First-principles data

monoclinic Ca$_3$Ga$_2$Cl$_8$ (calcium gallium chloride) (space group #12) by r²SCAN+rVV10 -> Ga 4s electron count per atom (filled states) 2.0, occupied Ga 4s band center relative to the valence band maximum -2.24 eV, Ga 4p electron count per atom (filled states) 0.8, Cl 3p electron count per atom (filled states) 5.7, occupied Cl 3p band center relative to the valence band maximum -2.22 eV
NiFeO(PO4) (space group Pnma) by r²SCAN+U -> O 2p electron count per atom (filled states) 5.1, occupied O 2p band center relative to the valence band maximum -3.52 eV
tetragonal Mg$_2$Rh$_5$SnB$_2$ (magnesium rhodium tin boride) (space group #127) by r2SCAN -> B 2p electron count per atom (filled states) 2.5, occupied B 2p band centre relative to E$_F$ -4.69 eV
tetragonal SrCd$_2$Ge$_2$ (strontium cadmium germanide) (space group #139) by r2SCAN -> Cd 4d electron count per atom (filled states) 10, occupied Cd 4d band centre relative to E$_F$ -9.65 eV, Ge 4s electron count per atom (filled states) 1.7, occupied Ge 4s band centre relative to E$_F$ -8.90 eV, Ge 4p electron count per atom (filled states) 3.8, occupied Ge 4p band centre relative to E$_F$ -3.02 eV
BaPtCuIn5 (space group Imm2) by r2SCAN -> Ba 5p electron count per atom (filled states) 6.0, occupied Ba 5p band centre relative to E$_F$ -13.94 eV, Pt 5d electron count per atom (filled states) 9.1, occupied Pt 5d band centre relative to E$_F$ -3.49 eV, Cu 3d electron count per atom (filled states) 9.7, occupied Cu 3d band centre relative to E$_F$ -3.41 eV
rhombohedral intermetallic Ca$_2$NiIr$_3$ (space group #166) by r2SCAN -> Ni 3d electron count per atom (filled states) 8.9, occupied Ni 3d band centre relative to E$_F$ -1.69 eV, Ir 5d electron count per atom (filled states) 8.2, occupied Ir 5d band centre relative to E$_F$ -2.78 eV
hexagonal intermetallic MgAg$_6$Al (space group #187) by r2SCAN -> Ag 4d electron count per atom (filled states) 9.8, occupied Ag 4d band centre relative to E$_F$ -5.26 eV, Al 3p electron count per atom (filled states) 2.8, occupied Al 3p band centre relative to E$_F$ -3.35 eV
La2Pt4AlGe3 (space group P-4m2) by r2SCAN -> La 5d electron count per atom (filled states) 2.1, occupied La 5d band centre relative to E$_F$ -2.76 eV, La 4f electron count per atom (filled states) 0.2, occupied La 4f band centre relative to E$_F$ -2.24 eV, Pt 5d electron count per atom (filled states) 9.0, occupied Pt 5d band centre relative to E$_F$ -3.85 eV